Within LAK on r²SCAN geometries, an O atom (bonded to 1 In and 3 Zn at 1.96 to 2.22 Å) in amorphous oxide with a metal composition of In:Ga:Zn = 5:1:6 (sample 3, generated by quenching, no defect introduced) (remark: such values missed their lab check; a learned potential made the glass) is found to have a C_Q (e²qQ/h) of ¹⁷O of -1.24 MHz.

Within B3LYP-D4/C-PCM with no outer waters, the aqueous species Co(H3SiO4)(H2O)5²⁺ (octahedral, singlet, ligand bound by 1 O, protonated at O ×3; ligand, in any protonation state: silicate) is found to have a distance from the most positive H to its bonded O atom of 0.975 angstrom, a zero point energy EZP of 472.2 kJ mol⁻¹ and a number of atoms directly bonded to the cobalt atom of 6.